DFT results

| crystal | case | theory | remark | result |
|---|---|---|---|---|
| aqueous species Ca(C$_2$H$_4$O$_7$P$_2$)(H$_2$O)$_5$²⁻ | pentagonal bipyramidal, singlet, ligand bound by 2 phosphoryl O, protonated at alcohol O; ligand, in any protonation state: 1-hydroxyethane-1,1-diphosphonate | ωB97M-V/SMD//B3LYP-D4 with no outer waters | - | HOMO energy -8.691 eV; E(LUMO) (may correspond to a diffuse state) 0.620 eV; ΔE$_{solv}$ (continuum model) -1023.3 kJ/mol; molecular dipole moment referenced to the center of mass 28.70 D |
| [VF(OH)$_2$(H$_2$O)$_3$] dissolved in water | octahedral, S = 1 | ωB97M-V/SMD//B3LYP-D4 with no outer waters | - | HOMO energy -8.690 eV; E(LUMO) (may correspond to a diffuse state) 0.594 eV; ΔE$_{solv}$ (continuum model) -163.1 kJ/mol; dipole magnitude 7.48 D |
| [Pd(C$_2$H$_3$O$_2$)(OH)(H$_2$O)$_2$] dissolved in water | square planar, singlet, ligand bound by 1 carboxyl O; ligand, in any protonation state: acetate | ωB97M-V/SMD//B3LYP-D4 with no outer waters | - | HOMO energy -9.541 eV; E(LUMO) (may correspond to a diffuse state) 0.166 eV; ΔE$_{solv}$ (continuum model) -108.4 kJ/mol; dipole magnitude 6.74 D |
| [Co(C$_5$H$_7$O$_2$)(OH)(H$_2$O)$_3$]+ in water | octahedral, singlet, ligand bound by 2 carbonyl O; ligand, in any protonation state: acetylacetonate | ωB97M-V/SMD//B3LYP-D4 with no outer waters | - | HOMO energy -9.243 eV; E(LUMO) (may correspond to a diffuse state) 0.000 eV; ΔE$_{solv}$ (continuum model) -286.9 kJ/mol; molecular dipole moment referenced to the center of mass 5.79 D |
| aqueous-phase [Ce(C$_5$H$_7$O$_2$)(H$_2$O)$_6$]3+ | square antiprismatic, singlet, ligand bound by 2 carbonyl O; ligand, in any protonation state: acetylacetonate | ωB97M-V/SMD//B3LYP-D4 with no outer waters | - | HOMO energy -9.630 eV; E(LUMO) (may correspond to a diffuse state) -2.781 eV; ΔE$_{solv}$ (continuum model) -1726.1 kJ/mol; molecular dipole moment referenced to the center of mass 8.91 D |
| [Ca(C$_2$O$_4$)(OH)(H$_2$O)$_6$]− in water | distorted dodecahedral, singlet, ligand bound by 1 carboxyl O; ligand, in any protonation state: oxalate | ωB97M-V/SMD//B3LYP-D4 with no outer waters | - | HOMO energy -9.203 eV; E(LUMO) (may correspond to a diffuse state) 0.586 eV; ΔE$_{solv}$ (continuum model) -393.2 kJ/mol; molecular dipole moment referenced to the center of mass 23.12 D |
| aqueous [Sc(C4H5O6)(H2O)6]²⁺ | dodecahedral, singlet, ligand bound by 1 alcohol OH and 1 carboxyl O, protonated at alcohol O, carboxyl O and coordinated alcohol O; ligand, in any protonation state: L-tartrate | ωB97M-V/SMD//B3LYP-D4 with no outer waters | - | HOMO energy -10.492 eV; E(LUMO) (may correspond to a diffuse state) 0.339 eV; ΔE$_{solv}$ (continuum model) -976.3 kJ/mol; molecular dipole moment referenced to the center of mass 23.91 D |
| aqueous [Cu(H2O2)(O2)(H2O)4]⁺ | octahedral, triplet, ligand bound by 1 O and 1 OH, protonated at O and coordinated O; ligand, in any protonation state: peroxide | ωB97M-V/SMD//B3LYP-D4 with no outer waters | a ligand is largely a radical, so the oxidation state is only formal | HOMO energy -8.781 eV; E(LUMO) (may correspond to a diffuse state) -0.848 eV; ΔE$_{solv}$ (continuum model) -338.4 kJ/mol; molecular dipole moment referenced to the center of mass 9.38 D |
| aqueous [Zr(C6H5O)(OH)3(H2O)2] | distorted octahedral, singlet, ligand bound by 1 phenolic O; ligand, in any protonation state: phenolate | ωB97M-V/SMD//B3LYP-D4 with no outer waters | - | HOMO energy -8.412 eV; E(LUMO) (may correspond to a diffuse state) 0.636 eV; ΔE$_{solv}$ (continuum model) -171.1 kJ/mol; dipole magnitude 12.63 D |
| [Co(C$_2$H$_4$NO$_2$)$_2$(H$_2$O)$_2$]+ in water | octahedral, singlet, ligand bound by 2 amine N and 2 carboxyl O; ligand, in any protonation state: glycinate | ωB97M-V/SMD//B3LYP-D4 with no outer waters | - | HOMO energy -10.535 eV; E(LUMO) (may correspond to a diffuse state) -0.120 eV; ΔE$_{solv}$ (continuum model) -451.4 kJ/mol; molecular dipole moment referenced to the center of mass 21.34 D |
| aqueous-phase [Ni(NH$_3$)$_6$]3+ | octahedral, one unpaired electron | ωB97M-V/SMD//B3LYP-D4 with no outer waters | - | HOMO energy -10.070 eV; E(LUMO) (may correspond to a diffuse state) -1.993 eV; ΔE$_{solv}$ (continuum model) -1832.7 kJ/mol; molecular dipole moment referenced to the center of mass 0.11 D |
| [Ce(C$_6$H$_6$NO$_6$)(H$_2$O)$_5$] dissolved in water | distorted capped square antiprismatic, doublet, ligand bound by 1 amine N and 3 carboxyl O; ligand, in any protonation state: nitrilotriacetate | ωB97M-V/SMD//B3LYP-D4 with no outer waters | - | HOMO energy -8.522 eV; E(LUMO) (may correspond to a diffuse state) 0.418 eV; ΔE$_{solv}$ (continuum model) -357.2 kJ/mol; dipole magnitude 21.82 D |
| aqueous species Bi(NH$_2$OH)(OH)(H$_2$O)$_6$²⁺ | distorted dodecahedral, singlet, ligand bound by 1 amine N, protonated at O on N; ligand, in any protonation state: hydroxylamine | ωB97M-V/SMD//B3LYP-D4 with no outer waters | - | HOMO energy -10.510 eV; E(LUMO) (may correspond to a diffuse state) 0.436 eV; ΔE$_{solv}$ (continuum model) -920.7 kJ/mol; molecular dipole moment referenced to the center of mass 7.98 D |
| [Mo(C$_2$H$_6$O$_7$P$_2$)(H$_2$O)$_4$]+ in water | octahedral, quartet, ligand bound by 2 phosphoryl O, protonated at alcohol O and phosphoryl O ×2; ligand, in any protonation state: 1-hydroxyethane-1,1-diphosphonate | ωB97M-V/SMD//B3LYP-D4 with no outer waters | - | HOMO energy -8.845 eV; E(LUMO) (may correspond to a diffuse state) 0.464 eV; ΔE$_{solv}$ (continuum model) -438.5 kJ/mol; molecular dipole moment referenced to the center of mass 22.87 D |
| aqueous [AsO(C2O4)(OH)]²⁻ | distorted seesaw, singlet, ligand bound by 2 carboxyl O; ligand, in any protonation state: oxalate | ωB97M-V/SMD//B3LYP-D4 with no outer waters | - | HOMO energy -8.961 eV; E(LUMO) (may correspond to a diffuse state) 1.218 eV; ΔE$_{solv}$ (continuum model) -836.3 kJ/mol; molecular dipole moment referenced to the center of mass 9.92 D |
| [Hg(C$_2$H$_4$NO$_2$)(OH)(H$_2$O)] dissolved in water | distorted seesaw, singlet, ligand bound by 1 amine N and 1 carboxyl O; ligand, in any protonation state: glycinate | ωB97M-V/SMD//B3LYP-D4 with no outer waters | - | HOMO energy -9.882 eV; E(LUMO) (may correspond to a diffuse state) 0.323 eV; ΔE$_{solv}$ (continuum model) -183.9 kJ/mol; dipole magnitude 14.06 D |
| aqueous [Mn(C2H5O7P2)(OH)(H2O)3]⁻ | octahedral, quintet, ligand bound by 2 phosphoryl O, protonated at alcohol O and phosphoryl O; ligand, in any protonation state: 1-hydroxyethane-1,1-diphosphonate | ωB97M-V/SMD//B3LYP-D4 with no outer waters | - | HOMO energy -9.824 eV; E(LUMO) (may correspond to a diffuse state) -0.624 eV; ΔE$_{solv}$ (continuum model) -354.6 kJ/mol; molecular dipole moment referenced to the center of mass 12.06 D |
| [Ru(C$_6$H$_5$O$_7$)(OH)(H$_2$O)$_2$] dissolved in water | octahedral, triplet, ligand bound by 1 alcohol O and 2 carboxyl O, protonated at carboxyl O; ligand, in any protonation state: citrate | ωB97M-V/SMD//B3LYP-D4 with no outer waters | - | HOMO energy -9.816 eV; E(LUMO) (may correspond to a diffuse state) -1.626 eV; ΔE$_{solv}$ (continuum model) -208.6 kJ/mol; dipole magnitude 13.74 D |
| [Ni(C$_3$H$_4$N$_2$)$_2$(OH)(H$_2$O)$_3$]+ in water | octahedral, triplet, ligand bound by 2 ring N, protonated at ring N ×2; ligand, in any protonation state: pyrazole | ωB97M-V/SMD//B3LYP-D4 with no outer waters | - | HOMO energy -9.557 eV; E(LUMO) (may correspond to a diffuse state) 0.598 eV; ΔE$_{solv}$ (continuum model) -251.5 kJ/mol; molecular dipole moment referenced to the center of mass 4.52 D |
| aqueous [VO(C6H6O7)(OH)(H2O)] | distorted octahedral, singlet, ligand bound by 1 alcohol O and 2 carboxyl O, protonated at carboxyl O ×2; ligand, in any protonation state: citrate | ωB97M-V/SMD//B3LYP-D4 with no outer waters | - | HOMO energy -10.221 eV; E(LUMO) (may correspond to a diffuse state) -0.941 eV; ΔE$_{solv}$ (continuum model) -193.4 kJ/mol; dipole magnitude 15.31 D |